Computed values

According to r2SCAN, CaIn2Te2S2 (C2) (remark: doubtful: the cell and its end members may not have kept one structure) has an energy of mixing from CaIn2Te4 and CaIn2S4 in the I422 structure of 36.18 meV/atom.